amorphous multicomponent oxide with In, Ga and Zn cations in a mole ratio of 10:1:1, Ga atom (neighbours O at 1.83, 1.84 and 1.85 Å; H at 1.68 Å; nearest metal In at 2.89 Å; 1.68 Å from the defect) at an O vacancy holding two H (charge +2; as one H on metal and a hydroxyl; the missing O was bonded to 2 In and 1 Ga; nearest metals Ga at 1.8 Å, In at 2.0 Å, In at 2.3 Å, In at 3.2 Å and In at 3.5 Å) / LAK ΔSCF on r2SCAN geometries (remark: not checked against measurements; a learned potential made the glass; without the cell's charged background, about 0.2 eV higher per unit of positive charge) / Ga 2p core-level binding energy shift relative to the Ga average in the defect-free film: 0.54 eV
product adduct in the gas-phase ligand-exchange reaction of BBr2CH3 with Al(CH3)3 to give BBr(CH3)2 and Al(CH3)2Br, singlet state / ωB97X-D3(BJ) / separation of the aluminum and bromine atoms between which the reaction forms a bond: 2.44 angstrom / MBO of the Al–Br bond that forms in the reaction: 0.64
H-terminated Si(110) (one H per surface Si atom), etch step (*Si)Si(OH)3 + HF(g) → *SiH + SiF(OH)3(g) (HF breaking the last Si-Si back bond; once the site has reacted with 2 H2O), supercell cross-section 1.25 nm² / HSE06-D3(BJ)//r2SCAN+rVV10 (remark: not checked against measurements; may include the relief of strain in an etched pit) / energy of the separated products relative to the separated reactants: -2.64 eV / reaction energy from separated reactants to adsorbed products: -2.97 eV / E_des of the gaseous product: 0.33 eV
hydroxylated m-HfO2(001) slab with 7.6 bridge-bonded OH per nm² of surface, C atom (bonded to 3 H and N; one of 8 alike) of intact adsorbed Hf(NMe2)4, 0.95 nm⁻² coverage / r2SCAN ΔSCF on r2SCAN+rVV10 geometries (remark: not checked against measurements; at best metastable, as a reacted form is lower) / carbon 1s core-electron binding-energy shift relative to C bonded to 3 H and N in gaseous Hf(NMe2)4, averaged over 8 such atoms: -0.55 eV / initial-state contribution to the C 1s core-level binding-energy shift relative to C bonded to 3 H and N in gaseous Hf(NMe2)4, averaged over 8 such atoms: 0.45 eV / C 1s core-level shift, final-state (screening) term, referenced to the average over 8 C bound to 3 H and N in gaseous TDMAH: -1.00 eV
Mg at the coincidence interface of Cu(111) with C-terminated 3C-SiC(-1-1-1), one solute atom per 0.72 nm², matched at 13:9 surface cells, rotated by 13.9°, SiC strained by -1.4% and -1.4% / r2SCAN (remark: not checked against measurements; an idealized interface, with no sites tried inside the SiC) / solute segregation energy to the free Cu fracture surface relative to a substitutional site in bulk Cu (negative if bound): -0.59 eV
the reaction HF* → F* + H* on Si-terminated HfSi(210) (axes b < c < a) / harmonic transition-state theory on r2SCAN+rVV10//rev-vdW-DF2 (remark: the same calculation in rev-vdW-DF2 missed its lab check on barriers) / log10 of the rate constant of the forward reaction in s⁻¹ at 200 °C: 13.0 / log10 of the rate constant of the forward reaction in s⁻¹ at 300 °C: 13.1 / log10 of the rate constant of the forward reaction in s⁻¹ at 400 °C: 13.0 / log10 of the reverse reaction rate per site in s⁻¹ at unit coverages and 300 °C: 0.9 / log10 of the probability of reaction per surface impingement from the gas at 300 °C: 0.0
Ge(111), with one H on each top Ge atom, etch step (*Ge)GeHCl2 → *GeCl + GeHCl(g) (GeHCl leaving), 1.25 nm² cell / transition-state theory on HSE06-D3(BJ)//r2SCAN+rVV10 with a ωB97M-V cluster correction (remark: r2SCAN+rVV10 missed its lab check on barriers; a lower path may exist; the products lie above the transition state; the saddle may be that of another motion; this method's largest rise lies between other states) / common logarithm of the barrier-crossing rate coefficient in s⁻¹ at 25 °C: -6.7 / common logarithm of the barrier-crossing rate coefficient in s⁻¹ at 250 °C: 2.1 / common logarithm of the barrier-crossing rate coefficient in s⁻¹ at 600 °C: 6.9
AlN (aluminum nitride), Ga_{Al}–V_{Al} pair, charge -1, spin 1, about C1 symmetry, nucleus: Al with 4 N at 1.87 to 1.90 Å, 1.87 Å from the atom with the most spin / DD-PBE0 on HSE06 geometries (remark: the isotropic part lacks core polarization) / isotropic hyperfine parameter a for ²⁷Al: -14.1 MHz / b(²⁷Al) = (A∥ − A_iso)/2: 0.55 MHz
clean Ir(100) surface after uptake of 13.6 S atoms/nm², 1.18 nm^2 surface supercell / r2SCAN+rVV10 (remark: a rebuilt layer, which a real surface needn't reach) / mean Bader charge before the modification, lifted surface Ir bonded to 4 S of the added atoms: -0.06 e / mean Bader charge after the modification, lifted surface Ir bonded to 4 S of the added atoms: 0.39 e / pre-modification mean bond distance of intact back bonds to Ir for lifted surface Ir coordinated by 4 added S: 2.711 angstrom / average length of the intact Ir–Ir back bonds after surface modification, for a lifted surface Ir bonded to 4 added S: 2.864 angstrom
reaction Ni(acac)2* → Ni(CH3C(O)CHC(CH2)O)(acac)* + H* on Ni/Si-terminated NiSi(111) precovered with 3.9 CH3 per nm², 1.54 nm² cell, acac: acetylacetonate / optB88-vdW//rev-vdW-DF2 (remark: the same calculation in rev-vdW-DF2 missed its lab check on clean surfaces' barriers; any barrier to entering the layer is left out) / Ea,app (from the gas-phase reactant): -0.41 eV
Al,Ta co-doped antipolar orthorhombic Pbca HfO2 with 6.25% Al and 6.25% Ta on the cation sites, epitaxially strained to the (001) plane of the polar phase at 0% biaxial strain, in its own lowest-energy orientation, single Hf28Al2Ta2O64 SQS / PBEsol (remark: not checked against measurements) / min(apc, bpc, cpc): 4.981 angstrom / middle pseudocubic lattice parameter: 5.001 angstrom / longest pseudocubic lattice parameter: 5.230 angstrom
amorphous ZrO2 on amorphous SiO2, Zr atom (bonded to 5 O at 1.94 to 2.24 Å and 1 Si at 2.88 Å; 2.0 Å from the defect's centre; 1.3 Å into the amorphous ZrO2 from the interface) at an O vacancy (charge 0; 0.3 Å into the amorphous ZrO2 from the interface) in a stack / PBEsol ΔSCF on HSE06 geometries (remark: atoms' shifts narrowly missed their lab check; one small model of the interface) / Zr 3d core-electron binding energy shift (ΔCEBE), zeroed at the interior average of the amorphous ZrO2 film without the defect: -0.45 eV / ΔE_init(Zr 3d) relative to the mean binding energy inside defect-free a-ZrO2: -0.41 eV / total minus initial-state Zr 3d BE shift, both measured from the mean line inside the amorphous ZrO2 with the defect absent: -0.04 eV
oxygen interstitial in a-InGaZnO4, at a site where it rests at charge 0 as a peroxide ion, with O bonded to Ga at 2.04 Å, Zn at 2.16 Å, In at 2.27 Å, and O bonded to Ga at 2.06 Å, Ga at 2.15 Å, In at 2.42 Å / DD-PBE0 (remark: a learned potential made the glass; not checked against measurements, and a related check on crystals missed; a single hole may be bound too weakly; one site in one model; includes a lasting rearrangement of the glass; a lower form of another sort isn't counted) / effective correlation energy U: -0.94 eV
WSi2 (tungsten disilicide) (space group I4/mmm), Ga_{W}, chemical-potential range limited by precipitation of the pure elements or by vacancies forming spontaneously, without other compounds as competing phases / PBEsol on r2SCAN geometries (remark: not checked against measurements; may not be converged with the cell's size) / heat of solution of bulk gallium at the W-rich limit: 4.29 eV / heat of solution of bulk gallium at the Si-rich limit: 2.95 eV
amorphous gallium-zinc oxide (5:1 Ga:Zn), Zn atom (bonded to 5 O; 3.65 Å from the defect) at interstitial H (charge +1; as a hydroxyl; nearest metals Ga at 2.4 Å, Ga at 2.5 Å, Ga at 2.9 Å, Ga at 3.0 Å and Ga at 3.0 Å) / LAK on r2SCAN geometries (remark: such values missed their lab check; a learned potential made the glass) / zinc-67 quadrupolar coupling C_Q: -11.3 MHz
N vacancy with added H and F near the interface of Si3N4 on Si(001), located in Si, interface 1 at a distance of 0.1 Å / HSE06 (remark: one site in one model; this method missed its lab check) / +1/0 CTL with respect to the VBM of Si: 0.66 eV
reaction Cu(dmap)2* → Cu(CH3N(CH3)CH2C(CH3)O)(dmap)* + H* on Al-terminated θ-CuAl2(001) precovered with 16.4 H per nm², 1.83 nm² cell, dmap: 1-dimethylamino-2-propoxide / r2SCAN+rVV10//rev-vdW-DF2 (remark: the same calculation in rev-vdW-DF2 missed its lab check on clean surfaces' barriers; the saddle has no imaginary mode on a rigid slab; the surface itself rearranges; the layer rearranges into a higher form than its reference, and a lower one may exist; may include a further rebuilding of the surface; the clean surface was searched harder than the layer) / transition-state destabilisation relative to the clean surface, both energies referenced to the gas (positive = less stable): 0.94 eV
bare (010)-oriented β-Ga2O3 surface, surface Ga atom (bonded to 3 O, and to C of the adsorbate; 0.2 Å below the adsorbate-free surface's top heavy atom) beside reacted hexafluorobutadiene (split into F (on Ga) and C4F5 (on Ga and O)), 0.73 nm⁻² coverage / r2SCAN ΔSCF on r2SCAN+rVV10 geometries (remark: its lab check passed, but had no case like this; the surface is metastable, as it has a lower form; its calibration, in a metal, may not carry over; other products may be lower) / BE(Ga 2p3/2) relative to E_vac of the surface prior to adsorption (single-line experimental calibration): 1122.78 eV
GaAs (gallium arsenide), Se–vacancy pair moving on the As sublattice, path: the lowest for long-range travel, charge +2 / r2SCAN (remark: the pair may not be bound) / migration barrier: 2.27 eV
amorphous In-Ga-Zn oxide (In:Ga:Zn = 1:2:1), Ga atom (with a share of the trapped electrons; neighbours O at 1.89, 1.95 and 1.96 Å; nearest metal Ga at 2.49 Å; 2.61 Å from the defect) at interstitial H (charge -1; as a hydroxyl; nearest metals Zn at 2.3 Å, Ga at 2.6 Å, In at 2.7 Å, In at 2.7 Å and In at 2.8 Å) / LAK ΔSCF on r2SCAN geometries (remark: not checked against measurements; a learned potential made the glass; metals trap two of the electrons, and in HSE06 such forms are almost never as stable as charge +1; includes a lasting rearrangement of the glass; without the cell's charged background, about 0.2 eV higher per unit of positive charge) / Ga 2p core-level binding energy shift relative to the Ga average in the defect-free film: 0.03 eV
α-quartz silica (space group P3_221), C_{O}–Li_{i} pair, most favourable atomic arrangement for each defect charge / HSE06 (remark: not checked against measurements) / ΔE^f (q = -1, EF = Ev, hydrostatic, ΔV/V0 = -1.5%): 40 meV / ΔE^f (q = -1, EF = Ev, hydrostatic, ΔV/V0 = +1.5%): -36 meV / ΔE_form (-2% biaxial strain, (001) plane, q = -1, EF at VBM): 102 meV / ΔE_form (+2% biaxial strain, (001) plane, q = -1, EF at VBM): -98 meV / formation enthalpy change of the defect in charge state -1 with uniaxial loading along [100] to -1% strain, preferred orientation, Fermi energy at the valence-band edge: 4 meV / formation enthalpy change of the defect in charge state -1 with uniaxial loading along [100] to +1% strain, preferred orientation, Fermi energy at the valence-band edge: -55 meV
gaseous triplet IrH2(NH2)(PF3)3 / ωB97X-D3(BJ) (remark: a species has a lower, rearranged form; a species is a high-lying triplet, not what would really form) / electric dipole magnitude: 4.05 D
amorphous multicomponent oxide with In, Ga and Zn cations in a mole ratio of 5:1:6, O atom (bonded to 3 In and 1 Zn at 2.00 to 2.23 Å), sample 7, generated by quenching, no defect introduced / LAK on r2SCAN geometries (remark: such values missed their lab check; a learned potential made the glass) / NQCC C_Q for ¹⁷O: 2.02 MHz
zinc-blende GaSb (space group F-43m), Y on Ga's site, neutral, Y relaxed off the site, like an interstitial beside a vacancy, 1e20 defects/cm³ / r2SCAN + T-matrix and Boltzmann transport (remark: this method missed its lab check) / lattice thermal conductivity at 300 K with a boundary scattering length of 20 nm: 2.71 W/mK / lattice thermal conductivity at 300 K with a boundary scattering length of 100 nm: 4.32 W/mK / lattice thermal conductivity at 300 K with a boundary scattering length of 1000 nm: 6.82 W/mK
SiCl4* dissociating into SiCl3* and Cl* on Ru/Si-terminated RuSi (CsCl type) (110) precovered with 16.5 Ru per square nanometre, cell cross-section 0.97 nm^2 / harmonic transition-state theory on RPBE//rev-vdW-DF2 (remark: the program warned about an electronic state; the saddle is mainly another motion than the bond's breaking; may be too fast, as any rise to the separated fragments isn't counted; DFT didn't follow the whole path; further bonds break past the saddle; the reactant is unbound in this method, so this means little) / log10 of the rate constant of the forward reaction in s⁻¹ at 200 °C: 10.9 / log10 of the rate constant of the forward reaction in s⁻¹ at 300 °C: 11.1 / log10 of the rate constant of the forward reaction in s⁻¹ at 400 °C: 11.3
reaction of aqueous Ag(C3H4N2)(OH) with C3H3N2⁻ to form Ag(C3H3N2)2⁻ and H2O, ligand, in any protonation state: imidazole / PBE0-D3(BJ)/SMD//B3LYP-D4 with no outer waters (remark: the same calculation in ωB97M-V/SMD missed its lab check; the method's mean absolute error on like measurements is 10.0 log units) / log10 of the stability constant at 25 °C: 9.2
one Re atom on a perfect, vacancy-free 1T-SnS2 ML sheet (freestanding) / rev-vdW-DF2 on r2SCAN+rVV10 geometries (remark: the same calculation in r2SCAN+rVV10 missed its lab check; a lower state that displaces an atom of the sheet isn't counted) / adsorption energy at the most stable site, relative to the isolated atom (positive = bound): 6.08 eV
elementary step SiH3N(CH3)2* → SiH2N(CH3)2* + H* on the Si termination of TaSi2(10-12) at 7.9 nm⁻² Br precoverage, cell cross-section 1.53 nm^2 / harmonic transition-state theory on RPBE//rev-vdW-DF2 (remark: the surface itself rearranges; an adsorbed state may be short-lived; it may split as it lands; the layer has a lower arrangement that the search missed; the layer rearranges into a higher form than its reference, and a lower one may exist; may include a further rebuilding of the surface; may be too fast, as any rise to the separated fragments isn't counted; the reactant is unbound in this method, so this means little) / log10 of the rate constant of the forward reaction in s⁻¹ at 200 °C: -12.6 / log10 of the rate constant of the forward reaction in s⁻¹ at 300 °C: -8.6 / log10 of the rate constant of the forward reaction in s⁻¹ at 400 °C: -5.7
clean Ru(0001) surface, C atom (bonded to 3 H and C; one of 4 alike) of intact adsorbed Hf(OEt)4, 0.63 nm⁻² coverage / r2SCAN ΔSCF on r2SCAN+rVV10 geometries (remark: not checked against measurements) / core-level C 1s binding-energy shift (relative to C bonded to 3 H and C in gaseous Hf(OEt)4, after adding the adsorbate-free surface's work function): -0.95 eV / initial-state part of the C 1s shift (relative to C bonded to 3 H and C in gaseous Hf(OEt)4, after adding the adsorbate-free surface's work function): 1.24 eV / final-state (screening) part of the C 1s shift (relative to C bonded to 3 H and C in gaseous Hf(OEt)4, after adding the adsorbate-free surface's work function): -2.19 eV
bimolecular gas-phase exchange BBr(CH3)2 + Al(CH3)3 → B(CH3)3 + Al(CH3)2Br / transition-state theory with Eckart tunneling on r2SCAN-D4//ωB97X-D3(BJ) (remark: not checked against measurements; overstated, as the saddle lies below the reactants) / log10 of the high-pressure-limit rate constant (cm³ molecule⁻¹ s⁻¹) at 100 °C: -12.7 / log10 of the high-pressure-limit rate constant (cm³ molecule⁻¹ s⁻¹) at 200 °C: -13.3 / log10 of the high-pressure-limit rate constant (cm³ molecule⁻¹ s⁻¹) at 300 °C: -13.5 / log10 of the high-pressure-limit rate constant (cm³ molecule⁻¹ s⁻¹) at 400 °C: -13.7
single Pb atom adsorbed on monolayer 1T-HfS2 / r2SCAN+rVV10 (remark: this method missed its lab check on metal adatoms; may depend on the cell and k-mesh) / Eb of the adatom relative to the free atom (negative = bound): -1.890 eV
alpha-alumina, Co_{i}, charge 0, spin 1/2, about C1 symmetry, nucleus: Al with 6 O at 1.89 to 1.95 Å, 2.31 Å from the atom with the most spin / HSE06 (remark: this charge is never the stable one) / ²⁷Al CQ: -3.83 MHz / asymmetry of the EFG tensor: 0.63 / integrated spin magnetization in the atom's Voronoi volume: -0.004 electrons / s-projected spin magnetization within the atom's PAW sphere: -0.001 electrons / local p-channel spin population (PAW-sphere projection): -0.002 electrons / d-orbital spin population in the atom's PAW sphere: -0.001 electrons